Simulation summary

rev-vdW-DF2 predicts that cyclo[C(CH3)(NCH3)N(CH3)Si] adsorbed on Ni/Si-terminated NiSi(010) (axes b < a < c) (remark: this method missed its lab check; a bond is so stretched that an adsorbate may be little more than its pieces; some starts fell apart, so it may be short-lived) has a ΔE_form (ref. CH4(g), NH3(g), SiH4(g), H2(g)) of 2.82 eV.

r2SCAN+rVV10//rev-vdW-DF2 predicts that atomic Rh adsorbed on Al/Rh-terminated RhAl(110) precovered with 4.0 Al(CH3) per nm² (1.01 nm² surface supercell) (remark: the same calculation in rev-vdW-DF2 missed its lab check on clean surfaces) has a formation energy referenced to solid Rh of -0.47 eV and an adsorption energy penalty vs. the clean surface (positive = weaker binding) of -1.54 eV.

r2SCAN+rVV10//rev-vdW-DF2 gives SiH2 adsorbed on Si-terminated Mo3Si(110) precovered with 5.9 O per nm² (1.35 nm² surface supercell) (remark: the same calculation in rev-vdW-DF2 missed its lab check on clean surfaces; the layer rearranges into a higher form than its reference, and a lower one may exist) a formation energy referenced to gas-phase SiH4 and H2 of -0.99 eV and an adsorption energy penalty vs. the clean surface (positive = weaker binding) of 0.05 eV.

HISS gives interstitial-type F defect near the boundary of non-crystalline HfO2 on non-crystalline InGaZn4O7 (3.3 Å into the amorphous InGaZn4O7 from interface 1, bonded to 1 In + 1 Zn at charge -1, Fermi level at the VBM of amorphous InGaZn4O7, against F2 molecules) (remark: one site in one model; includes a wider rearrangement of the stack; not converged with the cell's size; not checked against measurements) an E_form(q = -1) of 0.11 eV.

DFT-HSE06 predicts that gallium vacancy near the heterointerface of pseudomorphic Al0.25Ga0.75N grown on GaN(0001) (GaN side of interface 1, 1.0 Å in, Ga-face GaN(0001) in contact with Al0.25Ga0.75N, bonded to 4 N, E_F at VBM of GaN, against α-Ga) (remark: one site in one model; a hybrid's energy for a metal is a doubtful reference; not checked against measurements) has an E_form(q = 0) of 7.83 eV, an E_form(q = -1) of 9.21 eV, an E_form(q = -2) of 11.03 eV and an E_form(q = -3) of 13.24 eV.

optB88-vdW//rev-vdW-DF2 predicts that Ir(CH2CHCH2)2(ads) on Ir(100) (remark: the same calculation in rev-vdW-DF2 missed its lab check) has a formation energy E_f with respect to solid iridium and gaseous CH4 and H2 of 3.57 eV.

r2SCAN+rVV10//rev-vdW-DF2 gives Cu(vtms) adsorbed on Al/Cu-terminated η2-CuAl(001) (axes b < c < a) (vtms: vinyltrimethylsilane, SiC5H12) (remark: the same calculation in rev-vdW-DF2 missed its lab check) a formation energy taking Cu(s), CH4(g), SiH4(g) and H2(g) as the reference states of 2.39 eV.

DFT-r2SCAN gives self-trapped holes (a peroxide at charge +2) in amorphous Ga-Zn oxide (Ga:Zn = 1:1) (on atoms within a few Å of an O site at the top of the valence band, originally bonded to Ga at 1.99 Å, Zn at 2.00 Å, Zn at 2.04 Å, Ga at 2.05 Å, Fermi level at the conduction band minimum, against the perfect film) (remark: a learned potential made the glass; not checked against measurements, and a related check on crystals missed; one site in one model; the holes would rather be in the valence band) an E_form, charge state +2 of 3.44 eV.